Computed values

rev-vdW-DF2 predicts that N_Si defect 2.8 Å beneath the Si/Ti-terminated (131) surface of C54 TiSi2 (axes a < b < c, N relaxes off the site) has a vertical position of N above the clean surface's outermost atoms of -2.90 Å, a Δr(N) relative to the lattice site of 1.18 Å, a nearest-neighbor N–Si distance of 1.81 Å, a nearest-neighbor N–Ti distance of 1.96 Å, a q_Bader(N) of -1.69 e and a Δr_max (host atoms) of 0.47 Å.